Calculations on an In atom (bonded to 4 O at 2.06 to 2.22 Å and 1 N at 2.16 Å; bonded to the added N; 6.4 Å into the amorphous In3GaZn2O8 from the interface) at an O vacancy with added N (charge -1; 6.8 Å into the amorphous In3GaZn2O8 from the interface) in a stack of amorphous Al2O3/amorphous In3GaZn2O8 heterostructure with HSE06 (remark: one small model of the interface; includes a wider rearrangement of the stack) yield an IAO atomic charge of indium in the electronic ground state of 1.12 e.
With r²SCAN+rVV10//rev-vdW-DF2, we obtain for CH3CHCH2 adsorbed on the Ir(100) surface (remark: the same calculation in rev-vdW-DF2 missed its lab check on binding energies) an adsorption Gibbs free energy ΔG_ads(T, p) at T = 200 °C and p = 10 Pa, harmonic approximation of -0.65 eV, an adsorption Gibbs free energy ΔG_ads(T, p) at T = 300 °C and p = 10 Pa, harmonic approximation of -0.38 eV and an adsorption Gibbs free energy ΔG_ads(T, p) at T = 400 °C and p = 10 Pa, harmonic approximation of -0.12 eV.
Calculations on gaseous GaMe2(SiCl3) (name: dimethyl(trichlorosilyl)gallium) with binary-encounter-Bethe (BEB) theory on G0W0 levels//ωB97X-D3(BJ) (remark: not checked against measurements) yield a total electron-impact ionization cross section at 70 eV of 22.8 Å², a total electron-impact ionization cross section at 100 eV of 21.9 Å², a total electron-impact ionization cross section at 200 eV of 17.1 Å², a total electron-impact ionization cross section at 500 eV of 10.0 Å² and a total electron-impact ionization cross section at 1000 eV of 6.10 Å².
Calculations on the MoSSe/MoSSe bilayer (AbA BcB, bottom layer Se-Mo-S, top layer S-Mo-Se, both read upward) (+4% equibiaxial strain, bottom-up stacking notation, uppercase anions) with optB86b-vdW (remark: not checked against measurements) yield a valence band maximum with respect to the top-surface vacuum level of -4.714 eV and a CBM energy referenced to the top-surface vacuum level of -4.464 eV.
With DD-PBE0 on HSE06 geometries, we obtain for the Y_Hf–N_O complex in monoclinic HfO2 (net charge +3, electron spin 1/2, host O site with 3 bonds to Hf averaging 2.08 Å, symmetry close to C1) a N↑ − N↓ summed over all Hf atoms of 0.02 electrons, a N↑ − N↓ summed over all N atoms of 0.66 electrons, a N↑ − N↓ summed over all O atoms of 0.33 electrons and a N↑ − N↓ summed over all Y atoms of 0.00 electrons.
With PBEsol on r²SCAN+rVV10 geometries, we obtain for an isolated slab with 6 metal-atom layers built from bulk ferroelectric Pca21 HfO2 in the (100) orientation (P along c, 1×2 supercell, clean faces, 1 Ce_Hf per 51 Å² cell, dopants in the subsurface cation layer) (remark: not checked against measurements) an energy of solution per Ce ion, fluorite CeO2 taken up, monoclinic HfO2 given off of 0.519 eV per Ce and a doping-induced shift of the dopant-side vacuum level relative to the far-side vacuum level of -0.10 eV.
With r2SCAN, we obtain for RuSi [Pm-3m] (under a constant hydrostatic pressure of 8 GPa, in tension along [100], other stresses relaxed, stress and strain counted from the hydrostatic state) (remark: past the first instability in r2SCAN) an effective elastic modulus of the slowest sound wave at tensile strain ε = 10% of 25.5 GPa.
Calculations on the reaction O-Sb(OEt)2* + Se(SiMe3)2 → O-Sb(OEt)(Se(SiMe3))* + SiMe3(OEt) (ligand swap with a co-reactant; following O-H* + Sb(OEt)3 → O-Sb(OEt)2* + EtOH; the grafted Sb is bonded to one O of the surface) on hydroxylated (101) surface of α-cristobalite SiO2, 4.9 OH nm⁻², all single silanols (lateral cell area of 1.63 nm²) with rev-vdW-DF2//r²SCAN+rVV10 (remark: not checked against measurements) yield a reactant adsorption energy (negative if bound) of -0.70 eV, an energy of the separated products relative to the separated reactants of -0.72 eV and a reaction energy from separated reactants to adsorbed products, before desorption of -0.54 eV.
Calculations on a Zn atom (neighbours O at 1.91, 1.92 and 2.02 Å; H at 1.74 Å; nearest metal In at 3.12 Å; 1.74 Å from the defect) at an O vacancy with one H 3.8 Å away (charge -1; as H on metal; the missing O was bonded to 3 In and 1 Zn; the metals nearest to the vacant site are Zn at 1.8 Å, In at 1.8 Å, In at 2.2 Å, Zn at 2.9 Å and In at 3.2 Å) in indium zinc oxide (amorphous, 2 In per 1 Zn) with r2SCAN (remark: not checked against measurements; a learned potential made the glass; it may ionize in a larger cell; metals trap two of the electrons, and in HSE06 such forms are almost never as stable as charge +1; without the cell's charged background, about 0.2 eV higher per unit of positive charge; with the core hole its sign may differ) yield a Zn 1s binding energy shift without final-state effects, relative to the Zn average in the defect-free film of 0.54 eV and a defect-induced initial-state shift in the Zn 1s binding energy of the same atom of 0.46 eV.
With r²SCAN-D4/SMD//B3LYP-D4, we obtain for NH3-assisted hydrolysis of the Si–N bond in the SiCN cluster model Si(CH3)3-NHSiH3 in aqueous solution (associative attack at 1 molar etchant, with 3 more water molecules included explicitly) (remark: this method missed its lab check) a Gibbs free energy of the reactant complex relative to the separated reactants at 25 °C of 26.2 kJ/mol, a ΔG‡(TS1) vs. separated reactants (Si–O formation, 25 °C) of 107.8 kJ/mol, a ΔG_IM relative to the sum of the isolated reactants (adduct intermediate, T = 25 °C) of 101.9 kJ/mol and a G(product complex) − G(separated reactants) at 25 °C of -14.0 kJ/mol.
Calculations on the O_i–La_Al complex in sapphire (Al2O3) (charge -1, spin 1/2, about C1 symmetry, nucleus: Al with 6 O at 1.80 to 2.05 Å, 2.41 Å from the atom with the most spin) with HSE06 (remark: this charge is never the stable one; the isotropic part lacks core polarization) yield an isotropic hyperfine parameter a for ²⁷Al of -14.6 MHz and a b(²⁷Al) = (A_∥ − A_iso)/2 of 0.97 MHz.
Calculations on an O atom (bonded to 4 In; 2.92 Å from the defect) at an O vacancy (charge +2; the missing O was bonded to 3 In and 1 Ga; nearest metals In at 2.2 Å, In at 2.3 Å, Ga at 2.4 Å, In at 2.5 Å and In at 3.3 Å) in amorphous multicomponent oxide with In, Ga and Zn cations in a mole ratio of 2:1:1 with LAK on r²SCAN geometries (remark: such values missed their lab check; a learned potential made the glass) yield a ¹⁷O NMR quadrupolar coupling parameter C_Q of 2.72 MHz.
With HSE06, we obtain for Hf_Ga in zincblende GaAs [F-43m] (charge 0, spin 1/2, about D2 symmetry, nucleus: Ga with 4 As at 2.44 to 2.46 Å, 4.06 Å from the atom with the most spin, mean of 4 alike) a spin density integrated over the atom's Voronoi cell of 0.003 electrons and a l = 0 projected spin population in the atom's PAW sphere of 0.001 electrons.
With rev-vdW-DF2, we obtain for bond cleavage in adsorbed CH4 yielding CH3* + H* on the Mo/Si termination of tetragonal MoSi2(110) (remark: not checked against measurements) an energy of reaction with all species adsorbed separately of 0.41 eV.
Calculations on chromium at the coincidence-lattice interface of rhodium (111) with the aluminum-terminated (0001) face of α-phase Al2O3 (areal solute density 1/0.75 nm⁻², commensurate 3:1 surface cells, θ = 30°, ε(Al2O3) = -2.2%, -2.2%) with r2SCAN (remark: this method missed its lab check; an idealized interface, with no sites tried inside the Al2O3; the cell's two interfaces act on each other across the thin layer; the host has moments that may be an artifact) yield a change in Griffith work of interfacial separation per solute atom (Rice-Wang, negative if embrittling), solute on the rhodium fracture surface of -0.04 eV and a change in work of separation per unit area (solute on the Rh fracture surface) of -0.01 J/m².
With RPBE at r²SCAN's lattice, we obtain for Be on B's site next to C on B's site in BN [F-43m] (charge 0, Cs symmetry) an average C–N bond length over 4 bonds to the defect C of 1.504 Å and an average Be–N bond length over 4 bonds to the defect Be of 1.649 Å.
Calculations on gaseous VBr2 (name: vanadium dibromide) with binary-encounter-Bethe (BEB) theory on Hartree-Fock orbitals with an ωB97M-V threshold (remark: not checked against measurements) yield a Maxwellian electron-impact ionization rate coefficient at T_e = 2 eV of 3.6e-16 m³/s, a Maxwellian electron-impact ionization rate coefficient at T_e = 3 eV of 3.1e-15 m³/s, a Maxwellian electron-impact ionization rate coefficient at T_e = 5 eV of 1.9e-14 m³/s and a Maxwellian electron-impact ionization rate coefficient at T_e = 10 eV of 9.2e-14 m³/s.
Calculations on a metal-ferroelectric-metal stack of (001)-oriented P4mm PbTiO3 and Al(001) electrodes at zero bias (16 cation planes thick, ending in TiO2 below and PbO above, fcc Al strained to fit the film, abrupt single-domain model, polarized away from the top interface, planes counted from the interface that the polarization points away from) with r²SCAN+rVV10 (remark: not checked against measurements; an electrode reconstructed) yield a layer-averaged cation Bader charge (cation layer 13) of 1.42 e, a layer-averaged cation Bader charge (cation layer 14) of 2.26 e, a layer-averaged cation Bader charge (cation layer 15) of 1.42 e and a layer-averaged cation Bader charge (cation layer 16) of 1.87 e.
With PBE0-D3(BJ)/SMD//B3LYP-D4, we obtain for the aqueous cleavage of the Si-Si bond of SiH3-SiH3 (a cluster model of silicon) by water (1 extra explicit H2O, pure water, direct path, no adduct) (remark: this method missed its lab check) a Gibbs free energy of the reactant complex relative to the separated reactants at 25 °C of 19.4 kJ/mol, a relative free energy of the transition state with respect to the separated reactants, Si-O forms, Si-Si breaks and H transfers, 25 °C of 152.2 kJ/mol and a G(product complex) − G(separated reactants) at 25 °C of -39.4 kJ/mol.
Calculations on Cl on Te's site next to interstitial H in zinc-blende CdTe [F-43m] (charge 0, Cs symmetry) with PBEsol at r²SCAN's lattice yield a mean H–Cd distance over 2 neighbors of the defect H atom in a 64-site cell with one k-point of 1.891 Å and a mean Cl–Cd distance over 2 neighbors of the defect Cl atom in a 64-site cell with one k-point of 2.607 Å.
Calculations on GaN (wurtzite), Mg content 8.33% and Si content 8.33% of cation sites ((0001) layer biaxially strained by +2%, one quasi-random Ga40Mg4Si4N48 structure, one polar domain) with r²SCAN+rVV10 (remark: not checked against measurements) yield a second-order elastic constant C11 of 317 GPa, a second-order elastic constant C12 of 103 GPa, a second-order elastic constant C13 of 91 GPa, a second-order elastic constant C33 of 340 GPa and a second-order elastic constant C44 of 98 GPa.
With HSE06 (partly with r²SCAN force constants) + T-matrix and Boltzmann transport, we obtain for Nb_Ga in ZnInGaO4 [R3m] (ordered approximant, net defect charge +2 e, 1×10²⁶ defects/m³, e-ph scattering omitted) (remark: the same calculation in r2SCAN missed its lab check on dopants that give free carriers; the real, disordered material conducts heat much less well) a mean phonon-defect scattering rate at 1.5 THz (mass perturbation only) of 0.061 ns⁻¹.
Calculations on non-crystalline Ru36Al54C10 (rapidly cooled from the liquid state) with r²SCAN on PBEsol geometries (remark: some light atoms bonded to each other; not fully relaxed; a learned potential made the glass) yield a density of states at the Fermi level of 0.32 states/(eV atom).
With DD-PBE0 on HSE06 geometries, we obtain for the S_O–Fe_Ga complex in beta-Ga2O3 [C2/m] (charge 0, spin 5/2, on the O site with 3 Ga at a mean 1.91 Å and the Ga site with 6 O at a mean 2.00 Å, about C1 symmetry, nucleus: S with 2 Ga at 2.18 to 2.28 Å and 1 Fe at 2.31 Å, part of the defect, 2.31 Å from the atom with the most spin) a ³³S NQCC of -8.01 MHz and a spin density integrated over the atom's Voronoi cell of 0.134 electrons.
With RPBE-D3(0) on r²SCAN+rVV10 geometries, we obtain for one Ne atom on free-standing monolayer h-BN with a 13-atom hole (the three rings about one B) whose 9 rim atoms each carry one H (remark: r2SCAN+rVV10 missed its lab check on the few such cases measured) a physisorption energy (negative if bound) of -0.075 eV.
Calculations on Si3Ge (P-4m2) with N on 2.08% of the Ge sites (2.5×10²⁰ cm⁻³) (ordered alloy, periodic array of neutral dopants, at the undoped r2SCAN lattice, site symmetry m, no spin-orbit coupling) with LAK on r²SCAN geometries (remark: not checked against measurements; another form is close in energy, and other methods may prefer it) yield an atom-projected weight of N at the conduction band edge E_C of 3.1 % and a CBM exchange splitting ΔE_ex (minority − majority) of -0.111 eV.
With HSE06, we obtain for interstitial hydrogen near the Si(001)/SiO2 interface (model 2) (d = 1.4 Å into Si from interface 1, 2-fold Si coordination for q = +1, 1-fold for q = -1) (remark: one site in one model) a total spin magnetization in charge state 0 of 1 μB, a shortest bond length of the H atom, to Si, charge state 0 of 1.490 Å, an IAO atomic charge of H for the defect in charge state 0 of -0.10 e and a maximum Hirshfeld spin moment on a single atom (Si), charge state 0 of 0.53 μB.
Calculations on the reaction Si-H* + InMe3 → Si-InMe2* + CH4 (ligand exchange on a hydrogen-ended surface) on H-terminated Si0.5Ge0.5(100)-(2×1) with one H per dimer atom (lateral cell area of 1.22 nm²) with transition-state theory on ωB97M-V//r²SCAN+rVV10 with a CCSD(T) cluster correction (remark: not checked against measurements; one random arrangement of the alloy) yield a log10 of the surface reaction rate constant in s⁻¹, starting from the adsorbed state, at 300 °C of 1.1 and a log10 of the surface reaction rate constant in s⁻¹, starting from the adsorbed state, at 400 °C of 2.8.
With r2SCAN, we obtain for the N_Ge–In_Ge complex in Ge-I (at the measured lattice, charge 0, C3v symmetry, atom: the defect's N, with 3 Ge and 1 In as neighbours) a maximum eigenvalue of the atom's 3×3 on-site Hessian block (all other atoms frozen) of 8.95 eV/Å², a self-force constant along the middle principal axis with the rest of the lattice frozen of 8.93 eV/Å² and an on-site force constant along the softest direction (all other atoms fixed) of 8.11 eV/Å².
With r²SCAN+rVV10//rev-vdW-DF2, we obtain for HCOOH adsorbed on Rh(211) precovered with 5.6 Cl per nm² (1.07 nm² cell) (remark: the same calculation in rev-vdW-DF2 missed its lab check on clean surfaces; the slab's lower magnetic state isn't used) a ΔE_ads (negative for stable adsorption) of -0.75 eV and a shift in adsorption energy vs. the clean surface (positive if weaker) of 0.44 eV.
Calculations on an O atom (neighbours Zn at 1.86 Å (which has 4 O), Zn at 1.92 Å (4 O), In at 1.99 Å (4 O); 2.61 Å from the defect) at interstitial H (charge -1; as H on metal; nearest metals Zn at 1.7 Å, Zn at 1.8 Å, In at 3.0 Å, Ga at 3.0 Å and In at 3.2 Å) in amorphous multicomponent oxide with In, Ga and Zn cations in a mole ratio of 2:1:2 with LAK on r²SCAN geometries (remark: such values missed their lab check; a learned potential made the glass; usually not the lowest form at this charge) yield a ¹⁷O NMR quadrupolar coupling parameter C_Q of 5.48 MHz and an asymmetry η_Q of the quadrupole coupling tensor of 0.47.
Calculations on polar o-HfO2 co-doped on the cation sublattice with Y (6.25%) and V (6.25%) (no applied stress, random alloy modelled by one Hf28Y2V2O64 SQS, single-domain, axis convention: 1 the longest axis, 3 parallel to P on the fluorite-referenced branch) with r²SCAN+rVV10 (remark: functionals disagree widely) yield a frozen-ion piezoelectric constant e33 of 0.59 C m⁻² and an ion-relaxation contribution to e33 of -1.81 C m⁻².